Computed values

tetragonal KLiMgS$_{2}$ (space group I$\bar{4}$m2, tetragonal) / r2SCAN shifted to the HSE06 gap / long-wavelength index of refraction: 1.91 / ε$_{inf}$: 3.66 / real refractive index (589 nm): 1.97 / optical anisotropy Δn in the long-wavelength limit: 0.016 / birefringence value (Δn) at λ = 589 nm: 0.017 / ν$_{d}$: 23
cubic Bi$_{5}$CuS$_{8}$ (space group F$\bar{4}$3m, cubic) / r2SCAN+rVV10 shifted to the HSE06 gap / long-wavelength index of refraction: 3.29 / ε$_{inf}$: 10.8 / real refractive index (589 nm): 4.69 / lowest photon energy with direct absorption coefficient α$_{dir}$ ≥ 1 μm⁻¹: 1.94 eV / computed offset of the absorption onset above the band gap: 0.19 eV / lowest photon energy with direct absorption coefficient α$_{dir}$ ≥ 10 μm⁻¹: 2.12 eV
LiMgInO3 (space group Imm2) / r2SCAN shifted to the HSE06 gap / long-wavelength index of refraction: 1.85 / ε$_{inf}$: 3.41 / real refractive index (589 nm): 1.88 / optical anisotropy Δn in the long-wavelength limit: 0.002 / birefringence value (Δn) at λ = 589 nm: 0.004 / ν$_{d}$: 38
rhombohedral NiTe$_{6}$O$_{13}$ (space group R$\bar{3}$, rhombohedral) / r2SCAN+U shifted to the HSE06 gap / long-wavelength index of refraction: 2.20 / ε$_{inf}$: 4.85 / real refractive index (589 nm): 2.28 / optical anisotropy Δn in the long-wavelength limit: 0.076 / birefringence value (Δn) at λ = 589 nm: 0.094 / ν$_{d}$: 21
triclinic Ag$_{2}$PdAuCl$_{6}$ (space group P1, triclinic) / r2SCAN+rVV10 shifted to the HSE06 gap / long-wavelength index of refraction: 2.36 / ε$_{inf}$: 5.59 / real refractive index (589 nm): 2.95 / optical anisotropy Δn in the long-wavelength limit: 0.422 / birefringence value (Δn) at λ = 589 nm: 1.440 / lowest photon energy with direct absorption coefficient α$_{dir}$ ≥ 1 μm⁻¹: 1.44 eV
monoclinic BaAuF$_{6}$ (space group C2/m, monoclinic) / r2SCAN shifted to the HSE06 gap / long-wavelength index of refraction: 1.71 / ε$_{inf}$: 2.92 / real refractive index (589 nm): 1.78 / optical anisotropy Δn in the long-wavelength limit: 0.189 / birefringence value (Δn) at λ = 589 nm: 0.263 / lowest photon energy with direct absorption coefficient α$_{dir}$ ≥ 1 μm⁻¹: 2.67 eV
monoclinic Ca$_{2}$InMoO$_{6}$ (space group P2$_{1}$/c, monoclinic) / r2SCAN+U shifted to the HSE06 gap / long-wavelength index of refraction: 2.17 / ε$_{inf}$: 4.71 / real refractive index (589 nm): 2.33 / optical anisotropy Δn in the long-wavelength limit: 0.083 / birefringence value (Δn) at λ = 589 nm: 0.161 / lowest photon energy with direct absorption coefficient α$_{dir}$ ≥ 1 μm⁻¹: 2.01 eV
monoclinic NdAgP$_{4}$O$_{12}$ (space group P2$_{1}$/c, monoclinic) / r2SCAN shifted to the HSE06 gap / long-wavelength index of refraction: 1.64 / ε$_{inf}$: 2.69 / real refractive index (589 nm): 1.65 / optical anisotropy Δn in the long-wavelength limit: 0.035 / birefringence value (Δn) at λ = 589 nm: 0.036 / ν$_{d}$: 74
NaC3O3N3H3Cl (space group P63/mmc) / r2SCAN shifted to the HSE06 gap / long-wavelength index of refraction: 1.64 / ε$_{inf}$: 2.70 / real refractive index (589 nm): 1.66 / optical anisotropy Δn in the long-wavelength limit: 0.285 / birefringence value (Δn) at λ = 589 nm: 0.304 / ν$_{d}$: 42
La6ReO12 (space group R-3) / r2SCAN shifted to the HSE06 gap / long-wavelength index of refraction: 2.09 / ε$_{inf}$: 4.36 / real refractive index (589 nm): 2.12 / optical anisotropy Δn in the long-wavelength limit: 0.050 / birefringence value (Δn) at λ = 589 nm: 0.043 / lowest photon energy with direct absorption coefficient α$_{dir}$ ≥ 1 μm⁻¹: 1.68 eV
monoclinic Ag$_{4}$BeF$_{6}$ (space group Cc, monoclinic) / r2SCAN shifted to the HSE06 gap / long-wavelength index of refraction: 1.79 / ε$_{inf}$: 3.20 / real refractive index (589 nm): 1.85 / optical anisotropy Δn in the long-wavelength limit: 0.064 / birefringence value (Δn) at λ = 589 nm: 0.081 / lowest photon energy with direct absorption coefficient α$_{dir}$ ≥ 1 μm⁻¹: 2.80 eV
orthorhombic PtHI (space group Ama2, orthorhombic) / r2SCAN+rVV10 shifted to the HSE06 gap / long-wavelength index of refraction: 2.85 / ε$_{inf}$: 8.11 / real refractive index (589 nm): 3.39 / optical anisotropy Δn in the long-wavelength limit: 1.101 / birefringence value (Δn) at λ = 589 nm: 1.803 / lowest photon energy with direct absorption coefficient α$_{dir}$ ≥ 1 μm⁻¹: 2.33 eV